Simulation summary

We ran PET-OMAD-S (machine-learned potential) on K2CdBr2Cl2 in C2/m (remark: doubtful: the cell and its end members may not have kept one structure) and found that its energy of mixing from K2CdBr4 and K2CdCl4 in the C2/m structure is 3.109 meV/atom.